DFT results

With r2SCAN meta-GGA, we obtain for the 193Ir nuclear gamma resonance (NGR) spectrum of RhIr3 in Cmmm an average Mössbauer isomer shift (IS) referenced to iridium metal of 0.23 mm/s. With r2SCAN meta-GGA, we obtain for the 193Ir nuclear gamma resonance (NGR) spectrum of Ca2ScIr7P3 in Cm an average Mössbauer isomer shift (IS) referenced to iridium metal of 0.15 mm/s. Calculations on the 193Ir nuclear gamma resonance (NGR) spectrum of Mg3Ir8B6 in Fmmm with r2SCAN meta-GGA yield an average Mössbauer isomer shift (IS) referenced to iridium metal of 0.01 mm/s. Calculations on the 193Ir nuclear gamma resonance (NGR) spectrum of Ba4AcIr3O12 in C2/m with r2SCAN meta-GGA yield an average Mössbauer isomer shift (IS) referenced to iridium metal of -0.53 mm/s. Calculations on the 193Ir nuclear gamma resonance (NGR) spectrum of Fe3Ir4 in I4/mmm with r2SCAN meta-GGA yield an average Mössbauer isomer shift (IS) referenced to iridium metal of 0.17 mm/s. With r2SCAN meta-GGA, we obtain for the 193Ir nuclear gamma resonance (NGR) spectrum of TiIrP in P21/m an average Mössbauer isomer shift (IS) referenced to iridium metal of -0.38 mm/s. Calculations on the 193Ir Mössbauer spectrum of W5CrIr6 in Immm with r2SCAN meta-GGA yield an average Mössbauer isomer shift (IS) referenced to iridium metal of 0.84 mm/s. With r2SCAN meta-GGA, we obtain for the 193Ir Mössbauer spectrum of La2RhIr4Ge3 in P-4m2 an average Mössbauer isomer shift (IS) referenced to iridium metal of 0.11 mm/s. Calculations on the 193Ir nuclear gamma resonance (NGR) spectrum of Ru5Ir3 in Cmmm with r2SCAN meta-GGA yield an average Mössbauer isomer shift (IS) referenced to iridium metal of 0.91 mm/s. With r2SCAN meta-GGA, we obtain for the 193Ir nuclear gamma resonance (NGR) spectrum of Sc6Ir5Zn in Immm an average Mössbauer isomer shift (IS) referenced to iridium metal of 1.38 mm/s. Calculations on the 193Ir nuclear gamma resonance (NGR) spectrum of Y2FeIr4P3 in P-4m2 with r2SCAN meta-GGA yield an average Mössbauer isomer shift (IS) referenced to iridium metal of 0.08 mm/s. With r2SCAN meta-GGA, we obtain for the 193Ir nuclear gamma resonance (NGR) spectrum of Ir4Sn3Si in Pm an average Mössbauer isomer shift (IS) referenced to iridium metal of -0.34 mm/s.